Within WC, SrLaYF8 (space group C2) (remark: doubtful: it includes the strain energy of another functional's geometry) is found to have an energy of mixing from SrY2F8 and SrLa2F8 in the C2/m structure of 8.888 meV/atom.